First-principles data

With r²SCAN, we obtain for the (001) surface of B19 WIr in Pmma a work function of 5.11 eV. With r²SCAN, we obtain for a (010)-oriented surface of zirconium gallium oxide Zr3GaO in Cmcm, #63 a work function of 3.51 eV. Calculations on a (10-17)-oriented surface of Sr-Pt-Al compound SrPt2Al in R-3m, #166 with PBEsol yield a work function of 3.26 eV. With r²SCAN, we obtain for a (201)-oriented surface of Mg-Pd-Sn compound MgPdSn in Pnma, #62 a work function of 3.99 eV.